Calculated properties

BaZrWN4 in P21/m, monoclinic was studied in PET-OMAD-S (machine-learned potential), where its formation energy equals -1.04 eV per atom.
Y2RuCo in Fm-3m, cubic was studied in hybrid DFT (HSE06) (remark: doubtful: it includes the strain energy of another functional's geometry), where its formation energy equals -0.19 eV per atom.
Ta5WPt2 in P-4m2 was studied in DFT (PBEsol), where its formation energy equals -0.35 eV per atom.
Ag2In2STe2Se in C2, monoclinic was studied in DFT (r2SCAN), where its formation energy equals -0.45 eV per atom.
Within hybrid DFT (HSE06), Ca2Sb2O7 in Imma, orthorhombic is found to have a formation energy of -2.23 eV per atom.
Within SevenNet-0 (machine-learned potential), CuAgMnSiS4 in I-4 is found to have a formation energy of -0.46 eV per atom.
Within hybrid DFT (HSE06), Sc3Zn2In in P4/mmm, tetragonal (remark: doubtful: it includes the strain energy of another functional's geometry) is found to have a formation energy of -0.45 eV per atom.
Within DFT (PBEsol), Ag3PSe4 in I-42m is found to have a formation energy of -0.06 eV per atom.
Zr3NiSi3 in C2/m, monoclinic was studied in rMS-RPBEl (remark: doubtful: it includes the strain energy of another functional's geometry), where its formation energy equals -0.94 eV per atom.
Within hybrid DFT (HSE06), Zr2PdAl3 in P63/mmc (remark: doubtful: it includes the strain energy of another functional's geometry) is found to have a formation energy of -0.78 eV per atom.
FeCo6Ga5 in Cmmm was studied in PET-OMat-S (machine-learned potential), where its formation energy equals -0.25 eV per atom.
Within r²SCAN+D3(BJ), Pt2SeS3 in P-3m1 is found to have a formation energy of -0.49 eV per atom.
Within hybrid DFT (HSE06), CsRbO2Cl in Cm, monoclinic (remark: doubtful: it includes the strain energy of another functional's geometry) is found to have a formation energy of -1.12 eV per atom.
CaPtGa in P-6m2 was studied in hybrid DFT (HSE06) (remark: doubtful: it includes the strain energy of another functional's geometry), where its formation energy equals -0.89 eV per atom.
Within PET-OMAD-S (machine-learned potential), KTiS2 in R3m, rhombohedral is found to have a formation energy of -1.42 eV per atom.
Within DFT (PBEsol), Cr9Co2Ir in Immm, orthorhombic is found to have a formation energy of 0.09 eV per atom.
PbSn2Te3 in Immm, orthorhombic was studied in DFT (LDA) (remark: doubtful: it includes the strain energy of another functional's geometry), where its formation energy equals -0.28 eV per atom.
Within DFT (PBEsol), Cu3AgCd2Si2Te8 in C2, monoclinic is found to have a formation energy of -0.13 eV per atom.
Within hybrid DFT (HSE06), SrGa6 in P4/nbm (remark: doubtful: it includes the strain energy of another functional's geometry) is found to have a formation energy of -0.27 eV per atom.
Within optB88-vdW, Pt2Te2Se3S5 in P1, triclinic (remark: doubtful: it includes the strain energy of another functional's geometry) is found to have a formation energy of -0.16 eV per atom.
LaVO4 in P21/c was studied in DFT (PBEsol), where its formation energy equals -3.07 eV per atom.
Within DFT (PBEsol), Mg3Al2SiO8 in Cm, monoclinic is found to have a formation energy of -2.79 eV per atom.
SnGe5Se12 in C2 was studied in WC (remark: doubtful: it includes the strain energy of another functional's geometry), where its formation energy equals -0.19 eV per atom.
Rb2LiDyBr6 in P4/mmm, tetragonal was studied in DFT (r2SCAN) (remark: doubtful: it includes the strain energy of another functional's geometry), where its formation energy equals -2.10 eV per atom.
Within LAK, RbInBr2 in C2/c, monoclinic (remark: doubtful: it includes the strain energy of another functional's geometry) is found to have a formation energy of -1.59 eV per atom.
Within PET-OMat-S (machine-learned potential), GeBiGaTe4 in C2/m, monoclinic (remark: doubtful: it includes the strain energy of another functional's geometry) is found to have a formation energy of -0.14 eV per atom.
HfTiNbN3 in P3m1, trigonal was studied in hybrid DFT (HSE06) (remark: doubtful: it includes the strain energy of another functional's geometry), where its formation energy equals -1.54 eV per atom.
Within PET-OMAD-S (machine-learned potential), Hf2TaAg in Ama2, orthorhombic is found to have a formation energy of 0.13 eV per atom.
RbK2P in Fm-3m, cubic was studied in r²SCAN+SOC, where its formation energy equals -0.31 eV per atom.
Within DFT (r2SCAN), Nb2WSe6 in C2/m, monoclinic (remark: doubtful: it includes the strain energy of another functional's geometry) is found to have a formation energy of -0.78 eV per atom.
In4GaP5 in I-4, tetragonal was studied in PET-MAD-S 1.6+D3(BJ) (machine-learned potential), where its formation energy equals -0.38 eV per atom.
Within SevenNet-0 (machine-learned potential), Mg4Cd2Y3Ag3 in Imm2, orthorhombic is found to have a formation energy of -0.22 eV per atom.